Calculated properties

O-vacancy defect close to the Al$_2$O$_3$ (amorphous)/SnO(001) heterointerface, interface 2, depth 3.8 Å into a-Al$_2$O$_3$, 3 aluminum neighbors by TASK (remark: one site in one model; shallow levels aren't counted) => charge state stable throughout the band gap of SnO 0.00 e